Calculations on O3 W1 (space group #129) with DFT (PBE) yield a lattice constant a of 5.366 Å and a lattice constant c of 3.985 Å. In the lab, it shows a = 5.25, c = 3.915 Å (tetragonal, above 700 °C).
Calculations on a free-standing 2D crystal of Mo1 S4 Ta1 with DFT (PBEsol) yield a lattice constant a of 3.234 Å, a mean distance to the nearest neighbour of 2.414 Å, a height between the outermost atoms of 3.110 Å, a mean distance from Mo to its 6 nearest neighbours of 2.410 Å and a mean distance from Ta to its 6 nearest neighbours of 2.439 Å.
Calculations on NiSi2 (space group Fm-3m) with DFT (PBE) yield a lattice constant a of 5.444 Å. In experiments on NiSi2 (Fm-3m), a = 5.395 Å (fluorite).
Calculations on Hf1 O8 Zr3 (space group #121) with DFT (PBE) yield a lattice constant a of 5.111 Å and a lattice constant c of 10.54 Å.
Calculations on a sheet of IrAsI with DFT (PBEsol) yield a lattice constant a of 3.777 Å, a mean distance to the nearest neighbour of 2.547 Å, a height between the outermost atoms of 2.812 Å and a mean distance from Ir to its 3 nearest neighbours of 2.416 Å.
Calculations on a silicon-for-gallium substitution (Si$_{\mathrm{Ga}}$) in Au1 Ga1 (space group #62) (Si doping level: 6.25%) with DFT (PBE) (remark: doubtful: the k-mesh, or the interpolation on it, may be too coarse) yield a lattice constant a of 6.434 Å, a lattice constant b of 3.575 Å and a lattice constant c of 6.422 Å.
With rVV10, we obtain for Al1 Ga2 N3 (space group #42) (remark: doubtful) a lattice constant a of 6.294 Å.
Calculations on VSe2 (space group P-3m1) with PBE+D3(BJ) (remark: not the ground state) yield a lattice constant a of 3.300 Å, a lattice constant c of 5.979 Å, a density of 6.151 g/cm³, a mean distance to the nearest neighbour of 2.473 Å and a mean spacing of the layers of 5.979 Å. When it is measured, a = 3.356, c = 6.15 Å (C6).
With DFT (PBE), we obtain for Ge1 Sc2 Te4 (space group #119) a lattice constant a of 5.910 Å, a lattice constant c of 11.70 Å, a density of 5.468 g/cm³, a mean distance to the nearest neighbour of 2.910 Å and a shortest distance between two atoms of 2.883 Å.
With PBE+D3(BJ), we obtain for Au substituting for Cu in CuSnO2 (space group P4mm) (1 in 8) a lattice constant a of 3.888 Å, a mean distance from the doped site to its 4 nearest neighbours of 2.066 Å and a change in volume per atom of 2.571 %.
With rev-vdW-DF2, we obtain for a rhodium-for-platinum substitution (Rh$_{\mathrm{Pt}}$) (next to 2 S and 4 Se) in Pt2 S1 Se3 (space group #6) (substituted fraction x = 1/8) a lattice constant a of 4.929 Å, a lattice constant b of 3.727 Å, a lattice constant c of 6.455 Å, a mean distance from the doped site to its 6 nearest neighbours of 2.462 Å and a change in volume per atom of -1.099 %.
Calculations on Co1 Fe7 (space group #229) with DFT (PBE) yield a lattice constant a of 5.688 Å.
With DFT (PBEsol), we obtain for WMo (space group Cmme) a lattice constant a of 3.139 Å, a lattice constant b of 4.445 Å and a lattice constant c of 8.895 Å.
With rev-vdW-DF2, we obtain for O2 Pb1 Sn1 (space group #129) (+1.6% biaxial strain in the (001) plane) a lattice constant a of 3.994 Å and a lattice constant c of 9.827 Å.
Calculations on Ga1 In2 P3 (space group #156) (+0.5% biaxial strain in the (0001) plane ({111} of the parent cubic lattice)) with DFT (PBEsol) yield a lattice constant a of 4.073 Å and a lattice constant c of 9.932 Å.
Calculations on NbP2 (space group C2/m) with DFT (PBEsol) yield a lattice constant a of 8.818 Å, a lattice constant b of 3.241 Å, a lattice constant c of 7.487 Å, a density of 5.495 g/cm³, a mean distance to the nearest neighbour of 2.447 Å and a β of the conventional cell of 119.0 °. Experiment gives it a density of 5.392 g/cm³ (X-ray).
With DFT (r2SCAN), we obtain for Cd5S4Se (space group Imm2) a lattice constant a of 4.195 Å, a lattice constant b of 20.99 Å, a lattice constant c of 5.930 Å, a density of 4.893 g/cm³, a mean distance to the nearest neighbour of 2.556 Å and a shortest distance between two atoms of 2.545 Å.
With DFT (r2SCAN), we obtain for Ca1 F2 (space group #225) a lattice constant a of 5.439 Å. In the lab, it shows a = 5.46 Å (fluorite, 298 K).
With DFT (PBE), we obtain for Ir3 O8 Ti1 (space group #10) a lattice constant a of 4.565 Å, a lattice constant b of 3.147 Å and a lattice constant c of 9.138 Å.
Calculations on Sb substituting for Sn in Mn2ZrSnO6 (space group R3) (1 in 4) with DFT (PBEsol) yield a lattice constant a of 5.358 Å, a lattice constant c of 14.31 Å, a mean distance from the doped site to its 6 nearest neighbours of 2.171 Å and a change in volume per atom of 0.510 %.
Calculations on a tellurium-for-arsenic substitution (Te$_{\mathrm{As}}$) in cubic BAs (space group #216) (Te doping level: 6.25%) with DFT (r2SCAN) yield a lattice constant a of 4.817 Å, a mean distance from the doped site to its 4 nearest neighbours of 2.237 Å and a change in volume per atom of 1.904 %.
Calculations on Co1 Ge1 Ni1 Si1 (space group #4) with DFT (PBE) yield a lattice constant a of 4.565 Å, a lattice constant b of 4.589 Å, a lattice constant c of 4.583 Å, a density of 7.552 g/cm³, a mean distance to the nearest neighbour of 2.358 Å and a β of the conventional cell of 90.91 °.
Calculations on a copper-for-magnesium substitution (Cu$_{\mathrm{Mg}}$) in Cd1 Mg1 O6 Sn2 (space group #146) (substituted fraction x = 1/4) with DFT (PBE) yield a lattice constant a of 5.460 Å, a lattice constant c of 14.64 Å, a mean distance from the doped site to its 6 nearest neighbours of 2.184 Å and a change in volume per atom of 0.155 %.
Calculations on a sulfur-for-nitrogen substitution (S$_{\mathrm{N}}$) (site 1 of 4) in In1 N6 Sc5 (space group #10) (substituted fraction x = 1/12) with DFT (PBE) yield a lattice constant a of 5.638 Å, a lattice constant b of 3.263 Å, a lattice constant c of 7.990 Å, a mean distance from the doped site to its 6 nearest neighbours of 2.467 Å and a change in volume per atom of 4.319 %.